{"formula": "α-cristobalite SiO2(101) with 4.9 single silanols per nm²", "case": "Hf atom (in C6H18HfMgN3O; bonded to O and 3 N) of the adsorbed product of the step Mg-O-H* + Hf(NMe2)4 → Mg-O-Hf(NMe2)3* + HNMe2 (earlier: MgCp2 binds at O-H and loses Cp as CpH, then H2O replaces the grafted group's Cp with OH, releasing CpH), coverage 0.61 per nm²", "xc": "r²SCAN+rVV10", "remark": "the product may have lower forms", "length of the Hf–O bond [Å]": 1.89, "min. Hf-N bond distance [Å]": 2.02, "longest Hf-N bond distance [Å]": 2.15, "vertical distance above the highest heavy atom of the adsorbate-free surface [Å]": 3.1}